Computed values

According to r²SCAN+rVV10, a-Ge–Sb–Te–Se (21 at.% Ge, 10 at.% Sb, 9 at.% Te and 60 at.% Se) (remark: a learned potential made the glass; this method failed its lab check; its conductivities tend to be low) has a thermal conductivity (Allen-Feldman, 100 K) of 0.122 W/(m·K), a thermal conductivity (Allen-Feldman, 150 K) of 0.129 W/(m·K), a thermal conductivity (Allen-Feldman, 200 K) of 0.132 W/(m·K), a thermal conductivity (Allen-Feldman, 250 K) of 0.134 W/(m·K), a thermal conductivity (Allen-Feldman, 400 K) of 0.135 W/(m·K) and a thermal conductivity (Allen-Feldman, 500 K) of 0.136 W/(m·K).
At the r²SCAN+rVV10 level, amorphous Si59N36H5 at 2.569 g/cm³ (remark: a learned potential made the glass; this method failed its lab check; its conductivities tend to be low) shows a thermal conductivity (Allen-Feldman, 100 K) of 0.435 W/(m·K), a thermal conductivity (Allen-Feldman, 150 K) of 0.633 W/(m·K), a thermal conductivity (Allen-Feldman, 200 K) of 0.764 W/(m·K), a thermal conductivity (Allen-Feldman, 250 K) of 0.850 W/(m·K), a thermal conductivity (Allen-Feldman, 400 K) of 0.982 W/(m·K) and a thermal conductivity (Allen-Feldman, 500 K) of 1.02 W/(m·K).
According to r²SCAN+rVV10, a-Ge–Te (39 at.% Ge and 61 at.% Te) (remark: a learned potential made the glass) has a specific heat capacity in the harmonic approximation at 100 K of 0.187 kJ/(kg K), a specific heat capacity in the harmonic approximation at 150 K of 0.210 kJ/(kg K), a specific heat capacity in the harmonic approximation at 200 K of 0.220 kJ/(kg K), a specific heat capacity in the harmonic approximation at 250 K of 0.225 kJ/(kg K), a specific heat capacity in the harmonic approximation at 300 K of 0.228 kJ/(kg K) and a specific heat capacity in the harmonic approximation at 400 K of 0.231 kJ/(kg K).
According to r²SCAN+rVV10, a-Si0.056C0.944:H (11 at.% H, mass density 2.723 g cm⁻³) (remark: a learned potential made the glass; this method failed its lab check; its conductivities tend to be low) has a thermal conductivity (Allen-Feldman, 600 K) of 2.52 W/(m·K).